Calculated properties

crystal & symmetry & theory & result \\
\hline
MgAgGa4 & P2/m & r2SCAN & interband ε2 (3 eV) 9.4; interband ε2 (5 eV) 2.2 \\
Al3AuCa3Sn2 & P-62m, #189 & r2SCAN & interband ε2 (3 eV) 15; interband ε2 (5 eV) 4.9 \\
Hf2Rh4Pd2B & I4/mmm & r2SCAN & interband ε2 (3 eV) 23; interband ε2 (5 eV) 10 \\
MgPd4Sn3Sr2 & P-4m2, #115 & r2SCAN & interband ε2 (0.5 eV) 67; interband ε2 (0.75 eV) 44; interband ε2 (1 eV) 27; interband ε2 (1.25 eV) 21; interband ε2 (1.5 eV) 15; interband ε2 (2 eV) 8.0 \\